Computed values

DFT (PBEsol) predicts that rhombohedral CuSnAsTe (space group #160) has a c13 of 37.64 GPa, a c33 of 97.50 GPa, a c44 of 18.90 GPa, a Poisson's ratio (Voigt–Reuss–Hill average) of 0.351, a polycrystalline P-wave velocity of 3.744 km/s and a shear sound speed (polycrystalline) of 1.794 km/s.
DFT (PBEsol) predicts that ZnBe4SSe4 (space group I-4m2) has a c13 of 56.86 GPa, a c33 of 127.3 GPa, a c44 of 59.99 GPa, a Poisson's ratio (Voigt–Reuss–Hill average) of 0.247, a polycrystalline P-wave velocity of 5.776 km/s and a shear sound speed (polycrystalline) of 3.346 km/s.
rev-vdW-DF2 predicts that tetragonal SnBiO₂Br (space group #107) has a c13 of 24.51 GPa, a c33 of 31.42 GPa, a c44 of 22.92 GPa and a Poisson's ratio (Voigt–Reuss–Hill average) of 0.247.
DFT (PBEsol) predicts that rhombohedral K₂TlAsCl₆ (space group #146) has a c13 of 15.97 GPa, a c33 of 19.71 GPa, a c44 of 10.31 GPa, a Poisson's ratio (Voigt–Reuss–Hill average) of 0.349, a polycrystalline P-wave velocity of 3.017 km/s and a shear sound speed (polycrystalline) of 1.453 km/s.
DFT (r2SCAN) predicts that Al3In3P4As2 (space group P3m1) has a c13 of 39.78 GPa, a c33 of 148.3 GPa, a c44 of 34.53 GPa, a Poisson's ratio (Voigt–Reuss–Hill average) of 0.274, an estimated Vickers hardness (empirical correlation) of 5.987 GPa and a polycrystalline P-wave velocity of 5.601 km/s.
DFT (LDA) predicts that SrCaNBr (space group P-3m1) has a c13 of 33.66 GPa, a c33 of 115.5 GPa, a c44 of 35.62 GPa, a Poisson's ratio (Voigt–Reuss–Hill average) of 0.249, a polycrystalline P-wave velocity of 5.107 km/s and a shear sound speed (polycrystalline) of 2.954 km/s.
DFT (PBEsol) gives trigonal SrGe₂Te₃ (space group #164) a c13 of 35.54 GPa, a c33 of 81.43 GPa, a c44 of 48.06 GPa, a Poisson's ratio (Voigt–Reuss–Hill average) of 0.225, a polycrystalline P-wave velocity of 3.931 km/s and a shear sound speed (polycrystalline) of 2.342 km/s.
DFT (PBEsol) gives CsTaTeO6 (space group P312) a c13 of 17.63 GPa, a c33 of 44.77 GPa, a c44 of 11.73 GPa, a Poisson's ratio (Voigt–Reuss–Hill average) of 0.318, a polycrystalline P-wave velocity of 3.840 km/s and a shear sound speed (polycrystalline) of 1.985 km/s.
DFT (PBEsol) gives tetragonal TaCu₂Al (space group #123) a c13 of 142.7 GPa, a c33 of 201.3 GPa, a c44 of 126.1 GPa, a Poisson's ratio (Voigt–Reuss–Hill average) of 0.315, a polycrystalline P-wave velocity of 5.067 km/s and a shear sound speed (polycrystalline) of 2.633 km/s.
DFT (PBEsol) predicts that ZnIn4P4S (space group R3m) has a c13 of 38.58 GPa, a c33 of 123.6 GPa, a c44 of 27.33 GPa, a Poisson's ratio (Voigt–Reuss–Hill average) of 0.297, a polycrystalline P-wave velocity of 4.831 km/s and a shear sound speed (polycrystalline) of 2.595 km/s.
HSE06+D3(BJ) predicts that rhombohedral ordered In₀.₅Ga₀.₅Se (space group #160) has a c13 of 14.38 GPa, a c33 of 44.87 GPa, a c44 of 13.25 GPa and a Poisson's ratio (Voigt–Reuss–Hill average) of 0.251.
DFT (PBEsol) predicts that tetragonal Y₃Zn (space group #123) has a c13 of 35.16 GPa, a c33 of 71.13 GPa, a c44 of 39.13 GPa, a direction-averaged Drude plasma frequency of 3.114 eV, a basal-plane Drude plasma energy ħω_p of 3.398 eV and a free-carrier plasma energy in the c direction of 2.449 eV.
hybrid DFT (HSE06) predicts that Lu2Ga (space group I4/mmm) has a c13 of 44.18 GPa, a c33 of 98.20 GPa, a c44 of 58.45 GPa, a Poisson's ratio (Voigt–Reuss–Hill average) of 0.212, a polycrystalline P-wave velocity of 3.526 km/s and a shear sound speed (polycrystalline) of 2.131 km/s.
DFT (PBEsol) gives YSeF (space group P4/nmm) a c13 of 70.86 GPa, a c33 of 152.8 GPa, a c44 of 55.35 GPa, a Poisson's ratio (Voigt–Reuss–Hill average) of 0.271, a polycrystalline P-wave velocity of 5.389 km/s and a shear sound speed (polycrystalline) of 3.019 km/s.
rVV10 predicts that Bi4Sb2Se3 (space group P-3m1) has a c13 of 29.14 GPa, a c33 of 54.44 GPa, a c44 of 32.51 GPa and a Poisson's ratio (Voigt–Reuss–Hill average) of 0.252.
DFT (PBEsol) gives trigonal K₃F₂Cl (space group #164) a c13 of 19.61 GPa, a c33 of 41.10 GPa, a c44 of 19.51 GPa, a Poisson's ratio (Voigt–Reuss–Hill average) of 0.272, a polycrystalline P-wave velocity of 4.387 km/s and a shear sound speed (polycrystalline) of 2.455 km/s.